HCOO adsorbed on Mo(110) precovered with 1.1 PhMe per nm², cell cross-section 1.75 nm^2 by RPBE//rev-vdW-DF2 (remark: the same calculation in rev-vdW-DF2 missed its lab check on clean surfaces) -> ΔE_form with H2O, CH4 and H2 gases as the energy reference 0.95 eV
α-Al2O3 (0001) (hydroxylated, bridging OH: 15.3 nm⁻²), Al atom (in C6H14AlO2; bonded to 2 O, and to 3 O of the surface) of the adsorbed product of the step O-H* + Al(OiPr)3 → O-Al(OiPr)2* + iPrOH, areal coverage of 0.73 per square nanometer by HSE06 ΔSCF on r²SCAN+rVV10 geometries (remark: not checked against measurements; the product may have lower forms) -> core-level Al 2p3/2 binding-energy shift (relative to Al bonded to 3 O in gaseous Al(OiPr)3) -2.06 eV